| crystal | symmetry | method | result |
|---|---|---|---|
| InAs3O9 | Cc | DFT-r2SCAN | elastic modulus c11 86.9 GPa; elastic modulus c12 39.1 GPa; elastic modulus c13 19.2 GPa; elastic modulus c22 86.1 GPa; elastic modulus c23 27.9 GPa; elastic modulus c33 54.1 GPa |
| monoclinic Ru2S3Se | P2_1, #4 | DFT-r2SCAN | elastic modulus c44 98.0 GPa; elastic modulus c55 97.9 GPa; elastic modulus c66 97.5 GPa; elastic modulus c15 -3.7 GPa; elastic modulus c25 -1.8 GPa; elastic modulus c35 -6.6 GPa |
| MnMoTeO6 | P21212 | r2SCAN+U+rVV10 and HSE06 | elastic modulus c44 17.7 GPa; elastic modulus c55 24.0 GPa; elastic modulus c66 48.1 GPa |
| orthorhombic O7STe2 | Pmn2_1, #31 | r2SCAN+rVV10 and r2SCAN | elastic modulus c11 115 GPa; elastic modulus c12 54.4 GPa; elastic modulus c13 27.4 GPa; elastic modulus c22 97.1 GPa; elastic modulus c23 26.2 GPa; elastic modulus c33 40.8 GPa |
| orthorhombic cesium monoantimonide | P2_12_12_1, #19 | r2SCAN+rVV10 and r2SCAN | elastic modulus c44 5.0 GPa; elastic modulus c55 8.6 GPa; elastic modulus c66 2.5 GPa |
| monoclinic Lu3O24Y13 | C2, #5 | DFT-r2SCAN | elastic modulus c11 246 GPa; elastic modulus c12 114 GPa; elastic modulus c13 94.7 GPa; elastic modulus c22 227 GPa; elastic modulus c23 115 GPa; elastic modulus c33 247 GPa |
| monoclinic Bi2GeO5 | Cm, #8 | DFT-r2SCAN | elastic modulus c11 91.6 GPa; elastic modulus c12 48.9 GPa; elastic modulus c13 39.0 GPa; elastic modulus c22 110 GPa; elastic modulus c23 35.8 GPa; elastic modulus c33 57.8 GPa |
| orthorhombic Li2O6SnTe | Pnn2, #34 | DFT-r2SCAN | elastic modulus c44 70.8 GPa; elastic modulus c55 79.3 GPa; elastic modulus c66 44.3 GPa |
| monoclinic CuO7V2Zn | C2, #5 | r2SCAN and HSE06 | elastic modulus c44 52.8 GPa; elastic modulus c55 36.7 GPa; elastic modulus c66 21.4 GPa; elastic modulus c15 -5.0 GPa; elastic modulus c25 -9.6 GPa; elastic modulus c35 -31.5 GPa |
| orthorhombic BiC4N4RbS4 | P2_12_12, #18 | DFT-r2SCAN | elastic modulus c44 6.3 GPa; elastic modulus c55 7.3 GPa; elastic modulus c66 10.5 GPa |
| trigonal GeLaO6Sb | P312, #149 | DFT-r2SCAN | elastic modulus c11 289 GPa; elastic modulus c12 134 GPa; elastic modulus c13 96.5 GPa; elastic modulus c33 195 GPa; elastic modulus c44 60.9 GPa; elastic modulus c15 28.1 GPa |
| monoclinic Au2SSe | Cm, #8 | r2SCAN+rVV10 and r2SCAN | elastic modulus c11 36.3 GPa; elastic modulus c12 17.5 GPa; elastic modulus c13 27.8 GPa; elastic modulus c22 115 GPa; elastic modulus c23 29.5 GPa; elastic modulus c33 48.9 GPa |
| hexagonal Hg2INaO2 | P6_222, #180 | DFT-r2SCAN | elastic modulus c11 88.8 GPa; elastic modulus c12 49.6 GPa; elastic modulus c13 13.9 GPa; elastic modulus c33 46.7 GPa; elastic modulus c44 4.7 GPa |
| hexagonal Ba3O26Si4Ta6 | P-62m, #189 | DFT-r2SCAN | elastic modulus c11 261 GPa; elastic modulus c12 90.4 GPa; elastic modulus c13 18.5 GPa; elastic modulus c33 237 GPa; elastic modulus c44 64.8 GPa |
| rhombohedral Ni2O6SnZr | R3, #146 | r2SCAN+U and HSE06 | elastic modulus c11 310 GPa; elastic modulus c12 148 GPa; elastic modulus c13 135 GPa; elastic modulus c33 268 GPa; elastic modulus c44 96.5 GPa; elastic modulus c14 -6.0 GPa |
| V3MoO6 | R3 | PBEsol+U | elastic modulus c11 308 GPa; elastic modulus c12 150 GPa; elastic modulus c13 170 GPa; elastic modulus c33 321 GPa; elastic modulus c44 36.2 GPa; elastic modulus c14 -8.7 GPa |
| SnS | Cmc21 | r2SCAN+rVV10 and r2SCAN | elastic modulus c44 18.5 GPa; elastic modulus c55 38.0 GPa; elastic modulus c66 21.0 GPa |
| monoclinic BaCrO6Te | C2, #5 | r2SCAN and HSE06 | elastic modulus c11 226 GPa; elastic modulus c12 97.8 GPa; elastic modulus c13 53.6 GPa; elastic modulus c22 212 GPa; elastic modulus c23 50.9 GPa; elastic modulus c33 117 GPa |
| tetragonal AsBaCuS4 | I-4, #82 | r2SCAN+rVV10 and r2SCAN | elastic modulus c16 0.3 GPa |
| hexagonal MoSe2Te2W | P-6m2, #187 | r2SCAN+rVV10 and r2SCAN | elastic modulus c11 165 GPa; elastic modulus c12 36.5 GPa; elastic modulus c13 11.2 GPa; elastic modulus c33 46.4 GPa; elastic modulus c44 16.9 GPa |
| orthorhombic BS3Sm | Pna2_1, #33 | DFT-r2SCAN | elastic modulus c44 42.9 GPa; elastic modulus c55 39.8 GPa; elastic modulus c66 33.4 GPa |
| monoclinic lanthanum hafnate | P2_1, #4 | DFT-r2SCAN | elastic modulus c44 23.8 GPa; elastic modulus c55 71.5 GPa; elastic modulus c66 99.6 GPa; elastic modulus c15 0.5 GPa; elastic modulus c25 0.1 GPa; elastic modulus c35 -0.3 GPa |
| BaCoTeO6 | C2 | r2SCAN+U and HSE06 | elastic modulus c46 -18.2 GPa |
| Al7BN8 | Cm | DFT-r2SCAN | elastic modulus c11 415 GPa; elastic modulus c12 110 GPa; elastic modulus c13 114 GPa; elastic modulus c22 422 GPa; elastic modulus c23 141 GPa; elastic modulus c33 429 GPa |